Calculated properties

Formula & Symmetry & System & Theory & Remark & Result \\
\hline
V3Mo & Immm & - & DFT (PBEsol) & - & DOS within ~0.2 eV of EF 1.276 states/eV per atom; mean Fermi speed 3.424 10⁵ m/s; Hill shear modulus 42.99 GPa; VRH Young's modulus 121.0 GPa; orientationally averaged unscreened plasma frequency 6.299 eV; (ρλ)_avg over directions 5.438 10⁻¹⁶ Ω m² \\
SrCu2Ga & C2/m & - & DFT-LDA & - & DOS within ~0.2 eV of EF 0.468 states/eV per atom; mean Fermi speed 6.252 10⁵ m/s \\
Ag2AuSn2 & P3m1 & at 3 GPa & r2SCAN meta-GGA & doubtful: the cells may differ in a second way, such as a distortion that only some of them made, so their differences needn't come from the stated change & DOS within ~0.2 eV of EF 0.332 states/eV per atom \\
MoPt2Ni & P4/mmm & - & HSE12s & - & DOS within ~0.2 eV of EF 0.662 states/eV per atom; mean Fermi speed 6.073 10⁵ m/s \\
SrLaAu2P2 & P-3m1 & - & vdW-DF-cx & - & DOS within ~0.2 eV of EF 0.362 states/eV per atom \\
MgIn2 & R32 & - & vdW-DF-cx & doubtful & DOS within ~0.2 eV of EF 0.388 states/eV per atom \\
Ca2Au & Cmce & +1% uniaxial strain along [100], other dimensions held & DFT-LDA & - & DOS within ~0.2 eV of EF 0.802 states/eV per atom \\
ZrTiSi & Ima2 & - & rSCAN & - & DOS within ~0.2 eV of EF 0.479 states/eV per atom \\
Ti4IrAu & P4/mmm & - & PBEsol+SOC & - & DOS within ~0.2 eV of EF 0.503 states/eV per atom \\
ZrTiPd & P4/nmm & - & DFT (PBEsol) & - & DOS within ~0.2 eV of EF 0.838 states/eV per atom; Hill shear modulus 47.50 GPa; VRH Young's modulus 128.3 GPa; second-order elastic constant C11 203.8 GPa; second-order elastic constant C12 97.77 GPa; second-order elastic constant C13 130.3 GPa \\
LaCuSn & P6_3mc & - & TASK & - & DOS within ~0.2 eV of EF 0.146 states/eV per atom \\
Cu3ZnAl2 & P4/mmm & - & r2SCAN meta-GGA & - & DOS within ~0.2 eV of EF 0.190 states/eV per atom; orientationally averaged unscreened plasma frequency 7.077 eV; bare in-plane plasma frequency ωp,ab 7.344 eV; free-carrier plasma energy in the c direction 6.511 eV; (ρλ)_avg over directions 11.50 10⁻¹⁶ Ω m²; basal-plane ρλ 10.63 10⁻¹⁶ Ω m² \\
MgHfPtZn & F-43m & under biaxial strain of +1.5% in the (001) plane, other dimensions fixed & DFT (PBEsol) & - & DOS within ~0.2 eV of EF 0.467 states/eV per atom; mean Fermi speed 4.334 10⁵ m/s; strain energy Es 6.357 meV/atom; mean in-plane stress (negative in compression) 3.931 GPa \\
SrRhNi & Imma & - & HSE06 hybrid DFT & - & DOS within ~0.2 eV of EF 0.506 states/eV per atom \\
In2GaAs2Sb & P-3m1 & shear strain of +3.38% between the [0001] and [1-100] directions & r2SCAN meta-GGA & - & DOS within ~0.2 eV of EF 0.428 states/eV per atom; strain energy Es 3.210 meV/atom; shear stress τ 1.259 GPa \\
NbReS3Se & P3m1 & - & HLE17 & - & DOS within ~0.2 eV of EF 0.773 states/eV per atom \\
RbAgAlF6 & C2 & in the RbAgGaF6 lattice & r2SCAN meta-GGA & doubtful: the average over energy may be far from the value at the Fermi level itself, and can even change the other way & DOS within ~0.2 eV of EF 0.618 states/eV per atom \\
CoPt2Ni & P2/m & +2.4% biaxial strain in the (001) plane, other dimensions held & LAK & - & DOS within ~0.2 eV of EF 0.409 states/eV per atom; mean Fermi speed 6.019 10⁵ m/s; degree of spin polarisation around EF -24.41 %; maximum local spin moment 2.178 μB \\
CsBC & P-6m2 & - & HSE06 hybrid DFT & - & DOS within ~0.2 eV of EF 0.028 states/eV per atom \\
Mg2Cu3As & R-3m & - & HSE06 hybrid DFT & - & DOS within ~0.2 eV of EF 0.255 states/eV per atom \\
La2Zn3 & P-3m1 & - & r2SCAN meta-GGA & - & DOS within ~0.2 eV of EF 0.708 states/eV per atom; orientationally averaged unscreened plasma frequency 3.783 eV; bare in-plane plasma frequency ωp,ab 3.659 eV; (ρλ)_avg over directions 15.77 10⁻¹⁶ Ω m²; basal-plane ρλ 16.86 10⁻¹⁶ Ω m²; product of resistivity and electron mean free path along the c direction 13.96 10⁻¹⁶ Ω m² \\
VAu3 & I4/mmm & - & PBEsol+SOC & not the ground state & DOS within ~0.2 eV of EF 1.119 states/eV per atom; maximum local spin moment 2.004 μB; magnitude of the largest atomic orbital magnetic moment 0.015 μB \\
Ag4Al & Immm & - & GAM & - & DOS within ~0.2 eV of EF 0.271 states/eV per atom \\
ScAgSn & P-6m2 & - & r2SCAN meta-GGA & - & DOS within ~0.2 eV of EF 0.508 states/eV per atom; mean Fermi speed 4.922 10⁵ m/s; orientationally averaged unscreened plasma frequency 4.097 eV; bare in-plane plasma frequency ωp,ab 3.600 eV; free-carrier plasma energy in the c direction 4.944 eV; (ρλ)_avg over directions 16.23 10⁻¹⁶ Ω m² \\
TaMoS3Te & P3m1 & (0001)-plane biaxial strain: -1% & r2SCAN+rVV10 & doubtful: a missing or small moment may come from starting with too little spin, or none & DOS within ~0.2 eV of EF 0.784 states/eV per atom; maximum local spin moment 0.000 μB \\
Ti3Pt4 & I4/mmm & -1.6% [100] uniaxial strain & HSE06 hybrid DFT & - & DOS within ~0.2 eV of EF 0.505 states/eV per atom; strain energy Es 1.434 meV/atom; σ (uniaxial, tension positive) -1.683 GPa \\
Ni2SnIn & P4/mmm & - & r2SCAN meta-GGA & - & DOS within ~0.2 eV of EF 0.321 states/eV per atom; mean Fermi speed 7.342 10⁵ m/s \\
LaPt5 & P6/mmm & - & HSE06 hybrid DFT & - & DOS within ~0.2 eV of EF 0.505 states/eV per atom \\
Zr2AgIn & P4/mmm & - & DFT-LDA & - & DOS within ~0.2 eV of EF 0.749 states/eV per atom; mean Fermi speed 3.847 10⁵ m/s \\
Rh3Cu2In & P4/mmm & on the lattice of Rh3Zn2In & DFT (PBEsol) & - & DOS within ~0.2 eV of EF 1.189 states/eV per atom; degree of spin polarisation around EF -23.46 %; maximum local spin moment 0.669 μB; orientationally averaged unscreened plasma frequency 4.809 eV; bare in-plane plasma frequency ωp,ab 4.950 eV; free-carrier plasma energy in the c direction 4.514 eV \\
Ti3S5Se & P3m1 & - & DFT-LDA & - & DOS within ~0.2 eV of EF 0.642 states/eV per atom \\
VMoSi3Ge & Cm & - & vdW-DF2 & - & DOS within ~0.2 eV of EF 0.406 states/eV per atom \\